tetragonal BaCuFeLuO5 (P4mm, No. 99) by r2SCAN+U => net magnetic moment μ 0.00 μB/atom
Na2Be3H8 (C2) by r²SCAN => net magnetic moment μ 0.00 μB/atom
orthorhombic Ba4Cl5Sb (Immm, No. 71) by r2SCAN+rVV10 => net magnetic moment μ 0.00 μB/atom
BaCoSiO4 (I-4) by r2SCAN+U (remark: the magnetic order is undecided) => net magnetic moment μ 0.43 μB/atom
trigonal NO2YZr (P-3m1, No. 164) by r²SCAN => net magnetic moment μ 0.00 μB/atom
orthorhombic BrF10I2K3 (Cmmm, No. 65) by PBE => net magnetic moment μ 0.00 μB/atom
HfIrH (Cmcm) by r²SCAN => net magnetic moment μ 0.00 μB/atom
cubic Co3GaRh4 (Im-3m, No. 229) by r²SCAN => net magnetic moment μ 1.22 μB/atom